First-principles data

* (010)-oriented MnZrP surface in No. 62, 7.2 Å thick: r2SCAN (remark: doubtful) surface energy γ 2.0 J/m^2
* Co2La4Si3Ge in No. 8: r2SCAN E_form -0.6 eV atom⁻¹
* TiRu3Al2 in P4/mmm: PBEsol density of states within about 0.4 eV of the Fermi energy 0.631 states/eV per atom
* (10-10)-oriented Zn3S2Te surface in No. 186, 3.4 Å thick: optPBE-vdW (remark: doubtful: it includes the strain energy of another functional's geometry) surface energy γ 0.5 J/m^2